Computed values

MS-B86bl run on RuPt₄Pd (No. 123) finished: density of electronic states g(E) within roughly 0.2 eV on either side of the Fermi level = 1.358 states/eV per atom
DFT (PBEsol) run on Cs2LuAgBr6 (Fm-3m), neutral Cs vacancy, 30-atom cell finished: net spin magnetization integrated over the cell = 0.947 μB, maximum spin magnetic moment on a single atom = 0.096 μB
hybrid DFT (HSE06) run on Hf₃Co₄Ge₂Si₂ (No. 71), neutral Ge_Co, 33-atom cell, from the pure elements (remark: doubtful: it includes the strain energy of another functional's geometry) finished: ΔE_f = 0.7 eV
HISS run on Ba3RaF8 (Pm-3m) finished: orientationally averaged effective hole mass (harmonic average) = 2.705 m_e, VRH shear modulus G = 26.05 GPa, polycrystalline Young's modulus (Hill) = 68.21 GPa, largest normal-mode wavenumber at the simulation cell's Brillouin-zone center = 323.9 cm^-1, alloy formation enthalpy from the Fm3̄m parent compounds RaF₂ and BaF₂ = 2.499 meV atom⁻¹, ν_H = 0.309
HSEsol run on ordered CdS₀.₂Te₀.₈(112̄0) surface (No. 160), 9.0 Å film finished: theoretical bandgap = 2.1 eV
HSE12 run on LuYO₄, (010) slab, about 7 Å thick (on the ordered crystal's own axes) finished: EA = 1.1 eV
DFT (r2SCAN) run on UBi₂ (No. 129) (remark: not the ground state) finished: net spin moment = 0.7 Bohr magnetons per atom
hybrid DFT (HSE06) run on CuAgAu2In2Al2Te8 (C2) finished: theoretical bandgap = 0.7 eV